Formula; Symmetry; System; Method; Remark; Result
rutile TiO2; #136; substitutional W on the Ti site (W_{Ti}), total magnetic moment 0 μB for q = +2 and 1 μB for q = +1; HISS + one-dimensional multiphonon theory with HSE06 coupling; "depends on the cell's size; from an extrapolated curve; other routes probably dominate; such values missed their lab check badly, and real capture can be far faster"; direct multiphonon capture cross-section at 300 K (electron capture at charge +2) 7.5e-15 cm²
B3-type GaN with cation-site occupancies of 12.5% Sr and 12.5% Sn; -; 0 GPa, Ga36Sr6Sn6N48 quasirandom supercell, single configuration; DFT-LDA; not checked against measurements; energy relative to the wurtzite phase 16.8 meV per formula unit